Calculated properties

Compound	Symmetry	Functional	Volume [Å³/atom]
Ta4N	Pm-3m, no. 221	r²SCAN	15.7